DFT results

HSE06-D3(BJ)//r2SCAN+rVV10 run on Br-terminated Si(001)-(2×1), neutral N atom on Si's site, 2.36 nm² surface cell (remark: r2SCAN+rVV10 missed its lab check) finished: segregation energy from the ninth atomic layer to the top atomic layer, with that site's Br gone to the gas as ½ Br2 (negative if favourable) = -0.12 eV